- AgCd2InS4 (Cmmm): r2SCAN+rVV10 net spin moment 0.00 μ_B/atom